Calculated properties

4H-SiC, Be-on-Si substitution paired with a Mg-on-Si substitution, 4H polytype, charge 0, spin 1, on the hexagonal site of Si and the hexagonal site of Si, about C1 symmetry, nucleus: C with 3 Si at 1.85 to 1.86 Å and 1 Mg at 2.16 Å, 3.39 Å from the atom with the most spin
functional: r²SCAN on HSE06 geometries
remark: may be spin-contaminated; in a test radical the isotropic part was over 25% off the all-electron value
isotropic ¹³C hyperfine coupling a: 28.9 MHz
axial ¹³C hyperfine coupling b (A∥ = a + 2b): 15.7 MHz

C (Fd-3m, cubic), In on a lattice site, charge +1, spin 1, about C3v symmetry, nucleus: C with 3 C at 1.50 Å and 1 In at 1.88 Å, 3.14 Å from the atom with the most spin
functional: HSE06
isotropic ¹³C hyperfine coupling a: -4.47 MHz
axial ¹³C hyperfine coupling b (A∥ = a + 2b): -0.92 MHz
net spin on the atom (in its Voronoi cell): 0.000 electrons
net s spin on the atom (in its PAW sphere): -0.001 electrons
net p spin on the atom (in its PAW sphere): -0.001 electrons